First-principles data

According to rev-vdW-DF2, the band of the Si-O stretch of OH bonded to Si (mixed with the motion of the slab's own bonds; 2 modes per cell) at the reacting site before the step O-HfCl3* + NH3 → O-HfCl2(NH2)* + HCl (earlier: HfCl4 binds at O-H and loses Cl as HCl) on α-cristobalite SiO2(101) surface with 4.9 single silanol groups per nm² (A_cell = 1.6 nm²) (remark: not checked against measurements) has a surface-normal component of the infrared intensity per cell of 2.4 km/mol.